Simulation summary

When TlBiHgCl6 [P-31c] is calculated with r2SCAN+rVV10, the mean Bader basin volume (Tl) is 32.7 Å³, the mean Bader basin volume (Bi) is 20.5 Å³, the mean Bader basin volume (Hg) is 19.8 Å³ and the mean Bader basin volume (Cl) is 33.4 Å³. When Sr2Ag2Zn15 [R-3m] is calculated with r2SCAN, the mean Bader basin volume (Sr) is 18.3 Å³, the mean Bader basin volume (Ag) is 19.1 Å³ and the mean Bader basin volume (Zn) is 16.4 Å³. We ran r2SCAN on CaAl9ZrO15(BO3) [P63/m] and found that its mean Bader basin volume (Ca) is 12.6 Å³, its mean Bader basin volume (Al) is 3.2 Å³, its mean Bader basin volume (Zr) is 9.3 Å³, its mean Bader basin volume (B) is 1.5 Å³ and its mean Bader basin volume (O) is 12.6 Å³. When BaZn3(BO3)2F2 [P-3] is calculated with r2SCAN, the mean Bader basin volume (Ba) is 23.1 Å³, the mean Bader basin volume (Zn) is 9.5 Å³, the mean Bader basin volume (B) is 1.5 Å³, the mean Bader basin volume (O) is 13.0 Å³ and the mean Bader basin volume (F) is 13.6 Å³.